1. Si-doped polar orthorhombic HfO2 (Pca2₁) with Si on 6.25% of cation sites, (111) film at -1% biaxial strain, one quasi-random Hf30Si2O64 cell, uniform polarization reversal with oxygen crossing the cation planes, through Pbcm: r²SCAN+rVV10 (remark: this method missed its lab check; real films switch at far lower fields) intrinsic coercive field from the path's steepest slope (forward) 20.0 MV/cm, intrinsic coercive field from the path's steepest slope (backward) 23.4 MV/cm
2. CO adsorbate on Mo3Si(110), Si-terminated: rev-vdW-DF2 zero-point energy change on adsorption 0.07 eV, net Bader charge on the adsorbate -0.33 e, work function change on adsorption (one adsorbate per 1.35 nm²) 0.19 eV, highest harmonic wavenumber of the adsorbate 1950 cm-1
3. amorphous gallium zinc oxide with an atomic Ga:Zn ratio of 5:1, Zn atom (bonded to 4 O; 3.23 Å from the defect) at an O vacancy holding one H (charge +1; as H on metal; the missing O was bonded to 3 Ga; nearest metals Ga at 1.8 Å, Ga at 2.0 Å, Ga at 2.0 Å, Zn at 3.2 Å and Ga at 3.4 Å): HSE06 on r²SCAN geometries (remark: such values missed their lab check; a learned potential made the glass; includes a lasting rearrangement of the glass) quadrupole coupling C_Q of ⁶⁷Zn 18.6 MHz
4. O-O dimer formed by self-trapped holes (peroxide, defect charge +2) in a-InGaZnO4 prepared at a cooling rate of 270 K/ps, on atoms within a few Å of an O site at the top of the valence band, originally bonded to Ga at 1.82 Å, Zn at 1.86 Å, In at 2.24 Å, Fermi level at the conduction band minimum, against the perfect film: HSE06 (remark: a learned potential made the glass; not checked against measurements, and a related check on crystals missed; one site in one model) formation energy (charge +2) 3.80 eV
5. 4H-SiC, Cl dopant on a C site (Cl_C), on the hexagonal site of C, net spin 0 μB at charge +1 and 1 μB at charge 0: HISS (remark: the spin is unsure; this method missed its lab check) transition level above valence band (+1/0) 2.87 eV, transition level below conduction band (+1/0) 0.81 eV
6. SiC adsorbed on Co/Si-terminated CoSi(100): rev-vdW-DF2 net Bader charge on the adsorbate -1.32 e, work function change on adsorption (one adsorbate per 1.17 nm²) 0.02 eV, highest harmonic wavenumber of the adsorbate 828 cm-1
7. Si2N2O, O primary knock-on atom (PKA), sinoite structure, axes c < b < a, bonded to 2 Si, 200-atom cell at 0 K, kicked along [0.31 -1 -0.4], 80° from pointing at a bonded neighbour, on a line that passes 0.8 Å from the N atom 4.1 Å ahead: r²SCAN molecular dynamics (remark: this method missed its lab check in oxides; from the kinematics of one head-on collision with a free atom) minimum Xe ion energy to give the threshold recoil (for any lasting damage) 32.3 eV, minimum electron energy to give the threshold recoil (for any lasting damage) 84.2 keV
8. the reaction CCHCCHO* → CCHCCO* + H* on Ru(10-15): optB88-vdW//rev-vdW-DF2 (remark: not checked against measurements) reaction energy (each species adsorbed separately) 0.17 eV
9. amorphous Al2O3 with 7.2 OH per nm², reaction [C3H4F3S]* + MoO2Cl2 → Cl* + [C3H4F3S]MoO2Cl at a full inhibitor layer of CF3C2H4SH (bound by CF3C2H4SH + OH* → C3H4SF3* + H2O; 2.7 per nm²), 1.11 nm² cell, gas at 10 Pa: transition-state theory on HSE06-D3(BJ)//r²SCAN+rVV10 (remark: not checked against measurements; no saddle was found; one patch of a glass that a learned potential made; the products lie above the transition state; the slab has a lower form; with estimated vibrations) log10 of the reaction probability per collision (400 °C) 0.0
10. single Ru adatom on the W(110) surface alloy with 25 at.% Pt in the outermost layer: RPBE (remark: the same calculation in r2SCAN+rVV10 missed its lab check on metal adatoms; the added element's arrangement is assumed) adsorption energy from the free atom (negative if bound) -6.020 eV
11. monoclinic HfO2 in P21/c, monoclinic, B interstitial defect (B_i), charge +2, spin 1/2, about C1 symmetry, nucleus: B with 3 O at 1.44 to 1.48 Å and 3 Hf at 2.60 to 2.71 Å, part of the defect and with the most spin: HSE06 (remark: this charge is never the stable one; the sign means little, as η is near 1) quadrupole coupling eQVzz/h of ¹¹B -0.33 MHz, field-gradient asymmetry η 0.95
12. Sc2BC2 in I4/mmm, tetragonal, r2SCAN structure: HSE06 + Boltzmann transport with a constant relaxation time (remark: the same calculation in r2SCAN missed its lab check on Hall coefficients for a constant mean free path; a component's sign depends on the scattering that is assumed) ordinary weak-field Hall coefficient at 295 K (negative if electron-like) (field along a) -0.446 ×10⁻¹⁰ m³/C, ordinary weak-field Hall coefficient at 295 K (negative if electron-like) (field along c) -0.300 ×10⁻¹⁰ m³/C, ordinary weak-field Hall coefficient at 295 K (negative if electron-like) (averaged over directions) -0.397 ×10⁻¹⁰ m³/C
13. NH3-aided aqueous reaction of water with the SiO2 model cluster Si(OH)2F-OSiH3 that breaks the Si–O bond, 3 further explicit waters, etchant at 1 mol/L, associative path: ωB97M-V/SMD//B3LYP-D4 (remark: this method missed its lab check; the change with temperature is unreliable) Gibbs energy barrier at 80 °C (largest rise from the reactants or any minimum reached first) 57.0 kJ/mol, log10 of the Eyring rate per bond in s⁻¹ (80 °C, 1 mol/L of etchant) 4.4
14. the asymmetric 45.0° grain boundary (4 -4 1)/(-1 -14 10) (Σ99) in CsCl-type RuAl: RPBE (remark: not checked against measurements) grain boundary energy 1.59 J/m²
15. dimerized Si0.5Ge0.5(100)-(2×1) with all dimer atoms singly capped by hydrogen, etch step (*Si)2Ge(OH)2 + H2O(g) → (*Si)Ge(OH)3 + *SiH (H2O breaking the Ge-Si back bond; once the site has reacted with 1 H2O), at the Ge that starts bonded to O at 1.79, O at 1.80, Si at 2.40 and Si at 2.41 Å, whose 2.41 Å bond breaks, 1.22 nm² cell: HSE06-D3(BJ)//r²SCAN+rVV10 with a ωB97M-V cluster correction (remark: r2SCAN+rVV10 missed its lab check on barriers; one random arrangement of the alloy) activation barrier (from the adsorbed state) 1.74 eV, transition-state energy (relative to the separated reactants) 1.29 eV, reverse barrier 1.36 eV
16. diamond cubic Si in Fd-3m, cubic, substitutional Sb atom neighboring a substitutional Au atom (Sb_Si–Au_Si), net spin 2 μB at charge 0 and 1 μB at charge -1: DD-r²SCAN (remark: the spin is unsure; such values missed their lab check) vertical emission energy if radiative (electron capture at charge 0) 0.23 eV, vertical photoionization energy (electron release from charge -1) 0.54 eV, vertical emission energy if radiative (hole capture at charge -1) 0.61 eV, vertical photoionization energy (hole release from charge 0) 0.92 eV
17. AlAs in F-43m, cubic, (111) coherent twin boundary, a rotation twin: r2SCAN expansion normal to the fault 0.01 Å, step in an electron's potential energy across the fault (going towards the cation face) 0.024 eV
18. wurtzite GaN in P63mc, hexagonal, P dopant on a N site neighboring a F dopant on a N site (P_N–F_N), in its lowest form at each charge: DD-r²SCAN (remark: not checked against measurements) lowest principal value of the elastic dipole (positive if it expands the crystal) (charge +2, Fermi level at the valence band top) 20.6 eV, middle principal value of the elastic dipole (positive if it expands the crystal) (charge +2, Fermi level at the valence band top) 28.4 eV, highest principal value of the elastic dipole (positive if it expands the crystal) (charge +2, Fermi level at the valence band top) 30.5 eV
19. (CH3)2NNH2 adsorbed on Ir(111): rev-vdW-DF2 shortest bond from adsorbate N to surface Ir 2.13 Å, C-N bond length within the adsorbate 1.48 Å, N-N bond length within the adsorbate 1.51 Å
20. O2(ads) on clean Rh(111), coverage 1.01 per nm², intact: RPBE shortest bond from adsorbate O to surface Rh 1.99 Å
21. Ta_Al at the Σ3 (111)[1-10] STGB in CsCl-type RhAl, one solute atom per 0.61 nm²: r2SCAN (remark: not checked against measurements; the fracture surfaces are metastable) Rice-Wang change in the work of separation per solute atom (negative if embrittling) (solute at its most stable site on either fracture surface) -1.01 eV, change in the work of separation per area (solute at its most stable site on either fracture surface) -0.26 J/m², free-surface segregation energy from a substitutional site in bulk RhAl (negative if bound) (solute at its most stable site on either fracture surface) -1.44 eV
22. the reaction Al(CH3)3* → Al(CH3)2* + CH3* on Al/Ni-terminated NiAl(110) precovered with 12.8 Al per nm², 0.94 nm² cell: harmonic transition-state theory on rev-vdW-DF2 (remark: this method missed its lab check on clean surfaces' barriers; an adsorbed state may be short-lived; the surface itself rearranges; no saddle, as the path falls straight to the products; may be too fast, as any rise to the separated fragments isn't counted; a reactant or product has no intact minimum) log10 of the backward rate constant in s⁻¹ (300 °C, per site at unit coverages) 10.1
23. gaseous Rh(CNMe), name: (methyl isocyanide)rhodium: ωB97M-V//ωB97X-D3(BJ) Rh 4d share of the orbital emptied by vertical ionization 60 %, Rh 5s share of the orbital emptied by vertical ionization 30 %, C 2p share of the orbital emptied by vertical ionization 5 %, root-mean-square radius of the orbital emptied by vertical ionization 1.5 Å
24. a-SiO2 (4.1 OH/nm²), band of the C-C stretch of CH bonded to two C (mixed with the bend of CH bonded to two C; the 2nd highest in wavenumber of 4 such; one mode per cell) at the reacting site after the step O-H* + SiPh(OMe)3 → O-SiPh(OMe)2* + MeOH, 1.5 nm² cell: r²SCAN+rVV10 (remark: such values missed their lab check in r2SCAN+rVV10; one small patch, and a learned potential made the glass; the product may have lower forms) harmonic wavenumber 1363 cm-1